PBEsol predicts that cubic Mo₃V (space group No. 225) has a volume of 14.7 Å³ per atom.
PBEsol gives Ti6CuSn2 (space group P-62m) a resistivity at 300 K of 81.6 μΩ cm.
HSE06 predicts that monoclinic AsS₂Sc₃ (space group No. 12) has a density of states within about 0.4 eV of the Fermi level of 0.359 states/eV per atom.
HSE06+D3(BJ) predicts that monoclinic MoS₈SnTiV (space group No. 10) (remark: doubtful: the cell and its end members may not have kept one structure) has an energy of mixing from TiV2SnS8 and TiMo2SnS8 in the P2/m structure of 7.327 meV/atom.
HSE06 gives HgInBr (space group F-43m) a volume of 36.9 Å³ per atom.
r2SCAN predicts that rhombohedral ordered In₀.₆Al₀.₄N (space group No. 160) has a calculated band gap of 0.62 eV. In the lab, In0.6Al0.4N (alloy, P63mc) shows an optical gap of 2.3 eV (film, 298 K, apparent gap, high residual carrier concentration, optical transmittance).
HSE06 predicts that hexagonal CuScSi (space group No. 194) (+0.8% biaxial strain in the (0001) plane) has a lowest optical phonon at the zone centre (negative if imaginary) of -163.2 cm⁻¹.
PBEsol predicts that rhombohedral GeO₆Sc₂Zn (space group No. 146) has a lowest optical phonon at the zone centre (negative if imaginary) of 101.6 cm⁻¹.
optB86b-vdW gives rhombohedral Au₂InSb (space group No. 166) (+2.4% uniaxial strain along [1-100]) a volume of 22.9 Å³ per atom.
TASK predicts that tetragonal AgGeO₄Sc (space group No. 82) has a hole mass (harmonic mean over directions) of 4.424 m_e.
r2SCAN+D3(BJ) predicts that 2H-S₂Sn (space group No. 164) has a volume of 23.0 Å³ per atom.
r2SCAN predicts that monoclinic Br₄InNaRb₂ (space group No. 10) has a lowest optical phonon at the zone centre (negative if imaginary) of 26.02 cm⁻¹, a mean electronic relative permittivity of 3.046 and a long-wavelength refractive index (mean over directions) of 1.745.